Compound	System	Theory	Remark	Transition level above valence band of InP (+1/-3) [eV]
In vacancy near the Al<sub>2</sub>O<sub>3</sub>/InP(001) interface with In termination	IF 1, upper cation-terminated (001) InP face against Al<sub>2</sub>O<sub>3</sub>, depth 6.5 Å in InP, NN: 4 P	TASK	one site in one model; the defect moves or rebonds away from this site; not converged with the cell's size; the same calculation in HSE06 missed its lab check	0.98